Q: What does r²SCAN give for Li2 N2 Nb1 in P3̄m1, trigonal?
A: The magnetic moment is 0.0 μB per atom.

Task: estimate the r²SCAN result for Al19 B6 Y14 in P3̄m1, trigonal.
Answer: magnetic moment 0.0 μB per atom